{"formula": "a-HfO₂ with an OH site density of 6.7 sites/nm²", "case": "bis(cyclopentadienyl)cobalt adsorbed, 1.19 nm² supercell", "xc": "transition-state theory on HSE06-D3(BJ)//r2SCAN+rVV10", "remark": "not checked against measurements; one patch of a glass that a learned potential made", "kB T² d ln k_des/dT for molecular desorption at 250 °C [eV]": 1.15, "base-10 logarithm of the rate constant for desorption of the intact molecule in s⁻¹ at 150 °C": 3.2, "base-10 logarithm of the rate constant for desorption of the intact molecule in s⁻¹ at 250 °C": 5.8, "base-10 logarithm of the rate constant for desorption of the intact molecule in s⁻¹ at 350 °C": 7.6, "base-10 logarithm of the rate constant for desorption of the intact molecule in s⁻¹ at 450 °C": 8.8}
{"formula": "TiN(111), with a full layer of O in the places of the next N, and H on one O in three, carrying the product of O-H* + CoCp2 → O-Co(C5H5)* + CpH", "case": "H2 adsorbed, 0.93 nm² supercell", "xc": "transition-state theory on r2SCAN+rVV10", "remark": "not checked against measurements; the precursor's own reaction is doubtful", "kB T² d ln k_des/dT for molecular desorption at 250 °C [eV]": 0.00, "log10 of the pre-exponential for desorption of the adsorbed molecule without reaction, in s⁻¹, at 250 °C": 12.7, "base-10 logarithm of the rate constant for desorption of the intact molecule in s⁻¹ at 150 °C": 12.6, "base-10 logarithm of the rate constant for desorption of the intact molecule in s⁻¹ at 250 °C": 12.7, "base-10 logarithm of the rate constant for desorption of the intact molecule in s⁻¹ at 350 °C": 12.7, "base-10 logarithm of the rate constant for desorption of the intact molecule in s⁻¹ at 450 °C": 12.6}
{"formula": "bare Ru(0001)", "case": "(cyclopentadienyl)tris(dimethylamido)hafnium adsorbed on a full inhibitor layer of (dimethylamino)trimethylsilane (bound by SiMe3(NMe2) → SiC5H14N* + ½ H2; 1.9 per nm²), 1.57 nm² cell", "xc": "transition-state theory on optB88-vdW//r2SCAN+rVV10", "remark": "not checked against measurements; with estimated vibrations", "kB T² d ln k_des/dT for molecular desorption at 250 °C [eV]": 0.82, "base-10 logarithm of the rate constant for desorption of the intact molecule in s⁻¹ at 150 °C": 9.4, "base-10 logarithm of the rate constant for desorption of the intact molecule in s⁻¹ at 250 °C": 11.3, "base-10 logarithm of the rate constant for desorption of the intact molecule in s⁻¹ at 350 °C": 12.5}